{"compound": "monoclinic HfO2", "system": "point defect Ta_Hf, charge +1, atom: Hf with 7 O at 2.04 to 2.22 Å, 3.9 Å from the defect", "method": "DFT-r2SCAN", "Hf Bader charge q (ground state) [e]": 2.66, "defect-induced change in the Bader charge on hafnium [e]": 0.01}